Calculated properties

crystal  system  method  remark  result
methylated amorphous SiO2 (a model of SiOCH), with 2.8 Si-CH3 and 1.4 OH per nm²  reaction [C4H10O3P]* + Ru(PhEt)(Et-chd) → [C4H10O3P]Ru(PhEt)* + Et-chd (Ru(PhEt)(Et-chd) = (1-ethyl-1,4-cyclohexadiene)(ethylbenzene)ruthenium) at a full inhibitor layer of butylphosphonic acid (bound by BuPO3H2 + OH* → PC4H10O3* + H2O; 0.7 per nm²), 1.45 nm² cell, gas at 10 Pa  transition-state theory on optB88-vdW//r2SCAN+rVV10  not checked against measurements; from a constrained structure, not a true saddle; one patch of a glass that a learned potential made; the constraint may raise the top; the products lie above the transition state; the slab may have a lower form; with estimated vibrations  log₁₀ of the net reaction rate per surface site (s⁻¹) at 150 °C, side reactions ignored -24.0; log₁₀ of the net reaction rate per surface site (s⁻¹) at 250 °C, side reactions ignored -19.1; log₁₀ of the net reaction rate per surface site (s⁻¹) at 350 °C, side reactions ignored -16.3
Ru(0001) (clean surface)  bis(ethylcyclopentadienyl)ruthenium adsorbed on a full inhibitor layer of 1,3-diisopropylimidazol-2-ylidene (bound by IiPr → C9H15N2* + ½ H2; 1.9 per nm²), 1.57 nm² periodic slab model  transition-state theory on r2SCAN+rVV10  not checked against measurements; with estimated vibrations  Arrhenius activation energy of molecular desorption at 250 °C 0.56 eV; log10(A$_{des}$ / s⁻¹) for molecular desorption at 250 °C 18.2; lg(k$_{des}$/s⁻¹), molecular desorption, T = 150 °C 11.6; lg(k$_{des}$/s⁻¹), molecular desorption, T = 250 °C 12.9
OH-terminated monoclinic HfO$_{2}$($\bar{1}$11) (2.3 terminal and 2.3 bridging OH nm⁻²)  full inhibitor layer of butanethiol (bound by BuSH + OH* → C4H9S* + H2O), 1.31 nm² surface unit cell, packing density 3.8 molecules/nm²  r2SCAN+rVV10  the full layer is unfavourable at 200 °C and 100 Pa  mean d_S-Hf at the adsorbate-surface interface 2.67 angstrom; average Bader charge on each molecule's largest adsorbed fragment -0.60 e; change in surface dipole moment per simulation cell from the uninhibited surface (positive when its positive end faces outward) 0.21 e Å
bare (100) face of TiN  reaction [CH3O3S]* + Ru(tmm)(CO)3 → [CH3O3S]Ru(tmm)(CO)2* + CO (Ru(tmm)(CO)3 = tricarbonyl(trimethylenemethane)ruthenium) at a full inhibitor layer of methanesulfonic acid (bound by MeSO3H → CH3SO3* + ½ H2; 5.6 per nm²), less one molecule per cell,, 1.78 nm² periodic slab model  r2SCAN+rVV10  not checked against measurements  E(separated products) − E(separated reactants) 0.98 eV
W(110) (clean surface)  reaction Zr(NMe2)4 → C8H23N4Zr* + H* (by C-H scission; Zr(NMe2)4 = tetrakis(dimethylamido)zirconium) at a full inhibitor layer of aniline (bound by aniline → C6H6N* + ½ H2; 2.7 per nm²), 1.48 nm² periodic slab model  optB88-vdW//r2SCAN+rVV10  not checked against measurements; an unconfirmed saddle  transition-state energy relative to the separated reactants 0.09 eV; transition-state energy relative to the adsorbed state 1.26 eV; shift of the transition-state energy by the inhibitor, inhibited less uninhibited surface, each at its best site 3.18 eV
Cu(111) (clean surface)  reaction Si2Cl6 → Si2Cl5* + Cl* at a full inhibitor layer of aniline (bound by aniline → C6H6N* + ½ H2; 5.4 per nm²), 10 Pa gas pressure, 1.48 nm² cell  transition-state theory on optB88-vdW//r2SCAN+rVV10  not checked against measurements; a surface atom is drawn up, over an unknown barrier; from a constrained structure, not a true saddle; its electronic state is in doubt; the final products' energy is unknown; with estimated vibrations  log₁₀ of the net reaction rate per surface site (s⁻¹) at 250 °C, side reactions ignored -32.5; log₁₀ of the net reaction rate per surface site (s⁻¹) at 400 °C, side reactions ignored -25.3; log₁₀ of the net reaction rate per surface site (s⁻¹) at 550 °C, side reactions ignored -20.6